Task: estimate the HISS result for a (110) slab of AgAt (silver astatide) [F-43m, no. 216] (14.1 Å thick film) (remark: doubtful: the cells may differ in a second way, such as a distortion that only some of them made, so their differences needn't come from the stated change).
Answer: EA 4.45 eV

Q: What does HISS+SOC give for the RbMgAgTe2 (100) surface [I-4m2, no. 119] (9.0 Å thick film)?
A: The EA is 2.48 eV.

Task: estimate the HSE06 result for the InGa4Sb5 (100) surface [I-4, no. 82] (19.6 Å thick film).
Answer: EA 3.79 eV

Task: estimate the PBEsol result for the K2NiF4-type C2S (100) surface (8.9 Å thick film).
Answer: EA 1.52 eV

Task: estimate the PBEsol result for the BaRhTeO6 (11-20) surface [P312, no. 149] (5.2 Å thick film).
Answer: EA 5.29 eV

Q: What does r²SCAN+D3(BJ) give for the fergusonite lutetium niobate (110) surface (14.0 Å thick film)?
A: The EA is 1.77 eV.

Task: estimate the r²SCAN+D3(BJ)-ATM result for a 2D slab of In2S3 (indium(III) sulfide) [Pbam, no. 55] (2 ML).
Answer: EA 4.53 eV

Q: What does PBEsol give for a (110)-oriented film of KNa2Sb (ca. 8 Å thick)?
A: The EA is 3.11 eV.

Task: estimate the SOGGA result for a sheet of HMnCl3 [P-1] (2 layers) (remark: not the ground state).
Answer: EA 4.22 eV

Q: What does PBEsol give for the Mg2TaN3 (100) surface [Cmc21, no. 36] (15.2 Å thick film)?
A: The EA is 2.02 eV.

Task: estimate the PBEsol result for the (111) surface of Rb2ReCl6 [Fm-3m] (5.7 Å film) (remark: not the ground state).
Answer: EA 4.16 eV

Q: What does r2SCAN give for the Al2NP (110) surface [Pmc21, no. 26] (15.1 Å thick film)?
A: The EA is 3.57 eV.